{"compound": "a-InGaZnO (In:Ga:Zn = 2:1:2)", "system": "Zn atom (bonded to 4 O; 2.55 Å from the defect) at interstitial H (charge +1; as a hydroxyl; nearest metals Zn at 2.5 Å, Ga at 2.5 Å, Zn at 2.5 Å, In at 2.7 Å and In at 2.7 Å)", "method": "r2SCAN meta-GGA", "remark": "such values missed their lab check; a learned potential made the glass; includes a lasting rearrangement of the glass", "C_Q(⁶⁷Zn) [MHz]": -23.9, "asymmetry η_Q of the quadrupole coupling tensor": 0.86}
{"compound": "amorphous In-Ga-Zn oxide (In:Ga:Zn = 3:1:2)", "system": "O atom (bonded to 2 In and 1 Ga; 2.61 Å from the defect) at an O vacancy (charge 0; the missing O was bonded to 3 In and 1 Ga; nearest metals In at 1.9 Å, In at 2.1 Å, In at 2.3 Å, Ga at 2.9 Å and Zn at 3.3 Å)", "method": "LAK on r²SCAN geometries", "remark": "such values missed their lab check; a learned potential made the glass", "oxygen-17 quadrupolar coupling C_Q [MHz]": 4.13}
{"compound": "aqueous oxidation of the SiF-Si back bond at a corner site of an H-capped Si10 cluster modelling silicon (111), by H2O2 with HCl", "system": "3 further explicit waters, etchant at 1 mol/L, its parts already together, multistep oxidation", "method": "ωB97M-V/C-PCM//B3LYP-D4", "remark": "this method missed its lab check; in ωB97M-V/SMD it lies below a neighboring minimum, so is no barrier from that side", "free energy of TS1 (Si–O formation with H transfer) relative to the isolated reactants at 25 °C [kJ mol⁻¹]": 103.5}
{"compound": "m-ZrO2", "system": "Tc-on-Zr substitution (Tc_Zr), charge 0, spin 3/2, about C1 symmetry, nucleus: O with 1 Tc at 1.97 Å and 2 Zr at 2.09 to 2.11 Å, 1.97 Å from the atom with the most spin", "method": "r²SCAN on HSE06 geometries", "¹⁷O quadrupolar coupling constant C_Q [MHz]": -2.98, "net spin within the atom's Voronoi cell [electrons]": 0.080}
{"compound": "reaction Ni(EtCp)2* → Ni(EtCp)* + (EtCp)* on Ni/Si-terminated NiSi(111) precovered with 2.6 H per nm²", "system": "1.54 nm² cell", "method": "r²SCAN+rVV10//rev-vdW-DF2", "remark": "the same calculation in rev-vdW-DF2 missed its lab check on clean surfaces' barriers; any barrier to entering the layer is left out; DFT didn't follow the whole path", "E_TS relative to the gas-phase reactant [eV]": -0.40}
{"compound": "initially clean amorphous Al2O3 with 14.4 O atoms per nm² replaced by S", "system": "reaction O(surface) + H2S(g) → S(surface) + H2O(g), 1.11 nm² cell", "method": "r²SCAN+rVV10", "remark": "not checked against measurements; a rebuilt layer, which a real surface needn't reach; one patch of a glass that a learned potential made; the slab may be too thin", "average reaction energy from zero to this coverage [eV]": 0.82, "avg. reaction energy, initial coverage 9.9 nm⁻², final coverage as stated [eV]": 1.02}
{"compound": "a-InGaZnO (In:Ga:Zn = 4:1:1)", "system": "Ga atom (bonded to 4 O; 3.91 Å from the defect) at interstitial H (charge -1; as H on metal; nearest metals Zn at 1.6 Å, In at 2.4 Å, Ga at 2.9 Å, In at 3.0 Å and In at 3.0 Å)", "method": "r2SCAN meta-GGA", "remark": "such values missed their lab check; a learned potential made the glass; usually not the lowest form at this charge", "⁷¹Ga quadrupolar coupling constant C_Q [MHz]": -16.5, "asymmetry η_Q of the quadrupole coupling tensor": 0.34}
{"compound": "interstitial C near the interface of amorphous HfO2 on amorphous InGaZn4O7", "system": "4.5 Å into the amorphous InGaZn4O7 from interface 2, bonded to 3 O at charge +4, bonded to 1 Ga + 2 O at charge +2", "method": "TASK", "remark": "one site in one model; includes a wider rearrangement of the stack; the defect moves or rebonds away from this site; not converged with the cell's size; the same calculation in HSE06 missed its lab check", "effective correlation energy U_eff at charge state +3 [eV]": -1.07}
{"compound": "Al", "space_group": "Fm-3m, no. 225", "system": "pair of substitutional titanium (replacing aluminum) and interstitial oxygen atoms, 108-site supercell, 3.48 Å apart, sharing 2 host neighbours, O beside 4 Al", "method": "PBEsol on rescaled r²SCAN geometries", "remark": "not checked against measurements; the interaction reaches far, so further shells and periodic images may matter", "E_bind (> 0 attractive, < 0 repulsive) [eV]": -0.068}
{"compound": "4H-SiC", "space_group": "P63mc, no. 186", "system": "C-F pair (C_Si–F_C), 4H polytype, charge -1, on the C site with 4 Si at 1.88 to 1.90 Å and the Si site with 4 C at 1.89 to 1.90 Å, atom: C with 3 C at 1.61 to 1.62 Å, part of the defect", "method": "r2SCAN meta-GGA", "C Bader charge q (ground state) [e]": -0.28}
{"compound": "bare Ni(111) slab", "system": "Mo atom (in C5MoO5; bonded to 5 C and O, and to 3 Ni of the surface) of reacted Mo(CO)6 (split into C5MoO5 (on Ni) and CO (on Ni)), coverage 1.20 per nm²", "method": "r²SCAN on r²SCAN+rVV10 geometries", "remark": "other products may be lower", "ground-state QTAIM charge of Mo [e]": 1.35, "final-state partial charge on Mo from Bader analysis, including the charge of the core hole [e]": 0.96, "local spin moment m_s(Mo) in the ground state [μB]": 0.23, "local spin moment of Mo in the presence of the core hole [μB]": 0.05, "Bader electrons gained by the adsorbate upon core-hole creation (overestimates the charge transfer)": 1.02}
{"compound": "AlN(0001) with three OH and one H2O per four outermost Al atoms, one on each", "system": "C atom (in C2H3O2; bonded to 2 O and C) of reacted acetic acid (split into C2H3O2 (on Al) and H (on O)), coverage 1.00 per nm²", "method": "HSE06 ΔSCF on r²SCAN+rVV10 geometries", "remark": "its lab check passed, but had no case like this; the slab has an unscreened polarization field; the surface is metastable, as it has a lower form; the slab's own field lowers the top's lines by roughly 0.55 eV against the substrate's; other products may be lower; less sure, as electrons probably drifted into a level that the hole pulls down", "C 1s binding energy (referenced to the vacuum level of the adsorbate-free surface, calibrated to one measured line) [eV]": 294.27}